Computed values

formula & case & functional & remark & result \\
\hline
a shorted capacitor of wurtzite Al0.67Sc0.33N (0001) between Pt(111) electrodes & 8 cation planes thick, ordered alloy with zigzag chains of the rarer cation, fcc Pt strained to fit the film, abrupt single-domain model, with 1/3 H added for each outermost cation at its top interface, polarized away from the top interface, at the interface that the polarization points toward & r²SCAN+rVV10 & not checked against measurements & interplanar distance from the film's interfacial cation layer to the nearest electrode plane 2.41 Å; intralayer buckling of the electrode's 1st layer 0.10 Å; Bader charge per unit area of the electrode half nearer the interface -5.29 e/nm²; mean QTAIM charge of the outermost N atoms in the film -2.18 e; maximum protrusion of film nitrogen beyond the film's outermost cations -0.44 Å \\
short-circuited SrRuO3/BaTiO3/SrRuO3 (001) capacitor with a tetragonal P4mm film and SrO-terminated electrodes & 13 cation planes thick, ending in TiO2, cubic perovskite SrRuO3 strained to fit the film, abrupt single-domain model, at the interface that the polarization points away from & r²SCAN+rVV10 & not checked against measurements & interplanar distance from the film's interfacial cation layer to the nearest electrode plane 1.94 Å; intralayer buckling of the electrode's 1st layer 0.04 Å; Bader charge per unit area of the electrode half nearer the interface 1.53 e/nm²; mean QTAIM charge of the outermost O atoms in the film -1.31 e; maximum protrusion of film oxygen beyond the film's outermost cations 0.08 Å \\
short-circuited W(110)/Pca2_1-Hf0.5Zr0.5O2(001)/W(110) heterostructure & 8 cation planes thick, ordered alloy, bcc W strained to fit the film, abrupt single-domain model, polarization counted from cubic fluorite, with 1/2 O removed and 1/2 N added for each outermost cation at its top interface, polarized away from the top interface, at the interface that the polarization points toward & r²SCAN+rVV10 & not checked against measurements & interplanar distance from the film's interfacial cation layer to the nearest electrode plane 2.55 Å; intralayer buckling of the electrode's 1st layer 0.33 Å; Bader charge per unit area of the electrode half nearer the interface -0.08 e/nm²; mean QTAIM charge of the outermost O atoms in the film -1.26 e; maximum protrusion of film oxygen beyond the film's outermost cations 0.89 Å \\